Formula, Space group, Case, Functional, "Calculated direct gap Eg,dir [eV]"
monoclinic CsCl2, "C2/m, monoclinic", "(010) surface, film 9.4 angstroms in thickness", DFT-HSE06, 2.876
monoclinic Cd2OS, "Cm, monoclinic", -, DFT-HSE06, 1.140
ZnIn4P4S, R3m, "(11-20) surface, 6.2 Å film", SCAN+rVV10, 0.981
hexagonal SrPdTe, "P-6m2, hexagonal", "(11-20) surface, film 6.9 angstroms in thickness", sX-LDA, 0.955
cubic Sr2AuSb, "Fm-3m, cubic", "(110) surface, film 5.5 angstroms in thickness", HISS+SOC, 1.085
Mg3BN3, P4/mmm, -, DFT-PBEsol, 0.401
rhombohedral ordered CdS0.4Se0.6, "R3m, rhombohedral", -, DFT-HSE06, 1.524
monoclinic CuCdAlS3, "Cm, monoclinic", "(010) surface, film 7.6 angstroms in thickness", DFT-HSE06, 2.730
monoclinic La2AgP2O, "C2/m, monoclinic", "(110) surface, film 4.0 angstroms in thickness", DFT-HSE06, 1.155
cubic PbTe2, "Pa-3, cubic", "(001) surface, film 11.4 angstroms in thickness", r2SCAN+rVV10, 0.662
trigonal LaCu2InO4, "P-3m1, trigonal", "(11-20) surface, film 5.4 angstroms in thickness", r2SCAN+rVV10, 0.743
orthorhombic BeZnTe2, "Pna2_1, orthorhombic", "(010) surface, film 4.1 angstroms in thickness", HLE17, 3.480